With DFT-r2SCAN, we obtain for Mo5Ta3 in Imm2 (external pressure of 8 GPa) a density of states within about 0.2 eV of the Fermi level of 0.458 states/eV per atom.
Calculations on Ta3Ni4 in I4/mmm with DFT-PBEsol yield a density of states within about 0.2 eV of the Fermi level of 0.513 states/eV per atom, a shear modulus (Hill average) of 86.61 GPa, a Young's modulus (Hill average) of 231.2 GPa, an elastic constant C11 of 297.4 GPa, an elastic constant C12 of 218.2 GPa and an elastic constant C13 of 173.7 GPa.